crystal & symmetry & method & E$_{f}$ [eV per atom] \\
\hline
ordered Hf$_{0.25}$Ti$_{0.75}$In$_{0.5}$Al$_{0.5}$ & I4mm & RPA@r2SCAN & -0.31 \\
Cs2GeF2Br3Cl & Fmm2 & PET-MAD-S 1.6 (machine-learned potential) & -1.95 \\
Nb$_{3}$CoSb & P2$_{1}$/m & PET-OMat-S (machine-learned potential) & -0.13 \\
SrMg$_{4}$AgZn$_{2}$ & R-3m & r2SCAN+SOC & -0.08 \\